Computed values

When tetragonal LiBaMgInSe₄ (I4̄) is calculated with DFT (r2SCAN), the calculated direct gap Eg^dir is 2.71 eV.
When the neutral N vacancy in hexagonal LuHgHf₂N₂ (P6₃/mmc) is calculated with DFT (r2SCAN), the net moment change per monovacancy (ΔM_vac) is 0.00 μ_B.
When Ba4La2Fe3GaO12F2 (P4mm) is calculated with r2SCAN+U, the formation energy per atom is -2.87 eV atom⁻¹.
When monoclinic Sr₂AuO₃ (C2/m) is calculated with r2SCAN+rVV10, the shear modulus G is 40 GPa and the modulus of elasticity is 106 GPa.